Calculated properties

At the PBEsol on HSE06 geometries level, P on C's site next to vanadium (V, which isn't a vacancy) on Si's site in 4H-SiC (P63mc) (4H polytype, charge 0, spin 1, on the quasi-cubic site of C and the quasi-cubic site of Si, about C3v symmetry, nucleus: C with 4 Si at 1.87 to 1.89 Å, 4.03 Å from the atom with the most spin, mean of 6 alike) shows an isotropic ¹³C hyperfine coupling a of 5.11 MHz, an axial ¹³C hyperfine coupling b (A∥ = a + 2b) of 0.54 MHz and a net spin on the atom (in its Voronoi cell) of 0.009 electrons.
According to PBEsol on HSE06 geometries, Zn on C's site in C (Fd-3m) (charge +1, spin 3/2, about Td symmetry, nucleus: C with 4 C at 1.50 to 1.55 Å, 1.5 Å from the atom with the most spin, mean of 12 alike) has an isotropic ¹³C hyperfine coupling a of -2.60 MHz, an axial ¹³C hyperfine coupling b (A∥ = a + 2b) of 1.04 MHz and a net spin on the atom (in its Voronoi cell) of 0.023 electrons.